Crystal; Symmetry; Method; Remark; Formation energy per atom [eV per atom]
hexagonal Zn2Pt4HfY; P-6m2; PET-OMat-S (machine-learned potential); -; -0.93
triclinic Ga2MgSe3Te; P1; rMS-RPBEl; -; -0.68
rhombohedral ordered In0.6Ga0.4Sb; R3m; r2SCAN meta-GGA; -; -0.22
LaPd2Al; Pmmn; DFT (PBEsol); -; -0.84
Pt2AuCu3; P4/mmm; HSE06 hybrid DFT; -; -0.16
CdSn3S4; P4/mmm; PET-OMat-S (machine-learned potential); -; -0.43
rhombohedral Sn3ZrSe8; R-3m; HSE06+D3(BJ); -; -0.66
L12 CrNi3; Pm-3m; HSE06 hybrid DFT; doubtful; 0.07
BaLiMg2; P4/mmm; DFT (PBEsol); -; 0.14
cubic SnNi2; Fd-3m; SevenNet-l3i5 (machine-learned potential); -; -0.06
Ga2NP; P3m1; DFT-LDA; -; -0.35
monoclinic SnZnCu2SeTe3; Cm; MACE-MPA-0 (machine-learned potential); -; -0.28
monoclinic Cu2ThSr2S5; C2/m; rev-vdW-DF2; -; -1.68
BClBrI; P21/m; SCAN+rVV10; -; -0.74
tetragonal TlCs4I4Cl; I4; optB88-vdW; doubtful: it includes the strain energy of another functional's geometry; -1.74
orthorhombic Pb3Ge3Si2; Pmm2; r2SCAN meta-GGA; -; 0.27
Cu2NiZrO4; P2/m; HSE06 hybrid DFT; -; -1.85
tetragonal Sc2GeSi2; P4/mbm; HSE06 hybrid DFT; doubtful: it includes the strain energy of another functional's geometry; -0.61
cubic RhNb3; Fm-3m; MS0; -; -0.27
rhombohedral LuNaAs2O6; R3; r2SCAN meta-GGA; -; -1.97
orthorhombic ordered Ta0.5Nb0.5P; Pmm2; PET-MAD-S 1.6 (machine-learned potential); -; -1.06
hexagonal Ti4C2AsP; P-6m2; r2SCAN meta-GGA; -; -1.11
orthorhombic TlNi5; Cmmm; BLYP; -; 0.28
tetragonal InRbS2; I4/mcm; HSE06 hybrid DFT; doubtful: it includes the strain energy of another functional's geometry; -1.01